r²SCAN gives Nb8Au [I4/mmm] a dNN(Nb–Nb) of 2.81 Å and a first-neighbor distance r(Nb–Au) of 2.88 Å.
r²SCAN gives orthorhombic LaMg3Pt2 [Immm, #71] a maximum ρλ over the transport axes of 35.6 ×10⁻¹⁶ Ω m².
r²SCAN gives orthorhombic Na2CuH3 [Cmce, #64] a hole effective mass along [100] of 0.46 m0, a hole eff. mass (c direction) of 2.6 m0 and a hole effective mass along the b axis of 5.2 m0.
r²SCAN gives monoclinic Au5Zn [C2/m, #12] a real part of the dielectric function at 633 nm of -14 and an imaginary relative permittivity (2nk) at 633 nm of 3.5.
r²SCAN gives monoclinic Sr2Pt2Zn3 [C2/m, #12] a real part of the dielectric function at 633 nm of -8.5 and an imaginary relative permittivity (2nk) at 633 nm of 11.
r²SCAN predicts that Hf3Co2Ni [Cmmm] has an enthalpy of formation of -0.38 eV per atom.
r²SCAN gives Sc2NiAu [Fm-3m] a DOS at EF with SOC of 0.66 per eV per atom.
HSE06 predicts that monoclinic CsTlBeF4 [P2_1/m, #11] has a computed minimum vertical gap between the valence and conduction bands of 5.25 eV, a computed Eg^SOC of 5.00 eV and a computed minimum vertical band gap in the presence of SOC of 5.00 eV.
r2SCAN+rVV10 gives orthorhombic RbAgMgS2 [Cmme, #67] a magnitude of the S quadrupole coupling constant of 8.40 MHz and a position of the highest-frequency peak in the sulfur NQR spectrum of 4.29 MHz.
r²SCAN gives SrYGa3 [Cmcm] a ħω_p (intraband, unscreened) of 2.40 eV, a minimum unscreened plasma energy over polarizations of 1.79 eV, a lowest bulk plasmon energy of 12.62 eV, a −Re(ε)/Im(ε) at a wavelength of 633 nm of 0.00, a total solar absorptance of an opaque surface of 52 % and a luminous transmittance of a 10 nm thick film of 35 %.
r2SCAN shifted to the HSE06 gap predicts that cubic BaGe2 (barium digermanide) [P4_332, #212] has a refractive index extrapolated to infinite wavelength of 5.03, an electronic dielectric constant of 25.3, a n(589 nm) of 4.01, an E_onset (direct absorption, α = 1/μm) of 0.60 eV, a computed absorption edge offset above Eg of 0.14 eV and an E_onset (direct absorption, α = 10/μm) of 1.08 eV.
r2SCAN shifted to the HSE06 gap gives SrTcO3 [Imma] a n (E ∥ a, λ = 589 nm) of 2.72, a nb(589 nm) of 2.72 and a refractive index along the c axis at 589 nm of 2.74.
r²SCAN gives monoclinic Lu2O3 [C2/m] a stiffness coefficient c46 of 10.6 GPa.
r²SCAN predicts that PrNi2In [Pmma] has a perceptual lightness L* of 79, a redness (a*) of -2, a b* value of 0.00 and a chroma (C*ab) of 2.
r²SCAN gives BaMn3Ge2 [P63/mmc] an occupation n_4p per Ge atom of 3.8 and a centroid of the occupied Ge 4p PDOS (EF = 0) of -2.51 eV.
r²SCAN predicts that monoclinic BaCu3Sb2 [C2/m, #12] (remark: elastically unstable) has a mass density of 7.06 g/cm³.